| Crystal | Case | Method | Remark | ΔE<sub>band</sub> relative to E<sub>F</sub> at cation plane no. 7 (defective − defect-free) [eV] | ΔE<sub>band</sub> relative to E<sub>F</sub> at cation plane no. 8 (defective − defect-free) [eV] |
|---|---|---|---|---|---|
| a shorted capacitor of polar (Pca21) Hf0.5Zr0.5O2 (001) between Ta-ended TaN(111) electrodes | 8 cation planes thick, ordered alloy, rock-salt TaN strained to fit the film, abrupt single-domain model, polarization counted from cubic fluorite, polarized from bottom to top, with one O vacancy in the outermost layer at the bottom interface, one per 79 Å², neutral cell, planes counted from the interface that the polarization points away from | r²SCAN+rVV10 | not checked against measurements; an electrode reconstructed | -0.04 | 0.00 |
| polar Pca2_1 Hf<sub>0.5</sub>Zr<sub>0.5</sub>O<sub>2</sub>(001) slab between two RhAl(110) electrodes held at the same potential | 8 cation planes thick, ordered alloy, CsCl-type RhAl strained to fit the film, abrupt single-domain model, polarization counted from cubic fluorite, polarized from bottom to top, with one O vacancy in the outermost layer at the bottom interface, one per 79 Å², neutral cell, planes counted from the interface that the polarization points away from | r²SCAN+rVV10 | not checked against measurements | -0.01 | 0.00 |
| zero-bias MIM junction of FE Hf<sub>0.5</sub>Zr<sub>0.5</sub>O<sub>2</sub>(001) (Pca2_1) with Ir(110) on both sides | 8 cation planes thick, ordered alloy, fcc Ir strained to fit the film, abrupt single-domain model, polarization counted from cubic fluorite, polarized from bottom to top, with one O moved from the film's outermost layer into the electrode at the top interface, one per 79 Å², neutral cell, planes counted from the interface that the polarization points away from | r²SCAN+rVV10 | not checked against measurements; an electrode reconstructed; the defect is spread over several sites | -0.09 | -0.05 |